Calculated properties

Q: What does r²SCAN+rVV10 give for the reaction C2H4(g) → C2H4* (addition to dangling bonds; one C atom bonds to the bare site) at a bare C atom on diamond (111) face with all other surface sites capped by H atoms (with an H-terminated C neighbour, 0.88 nm² supercell)?
A: The interatomic distance of the newly created C-C bond in the reaction product is 1.60 Å.

Q: What does r²SCAN+rVV10 give for the reaction C2H2(g) → C2H2* (addition to dangling bonds; one C atom bonds to each site) at two neighbouring atoms of a step's edge (bare C and bare C) on 4H-SiC(0001) with single-bilayer steps and hydrogen passivation everywhere but the reaction site (2.62 nm² supercell)?
A: The final-state C–C bond length for the shorter of the two newly formed bonds is 1.52 Å and the C–C interatomic distance in the product geometry, longer of the two new bonds is 1.52 Å.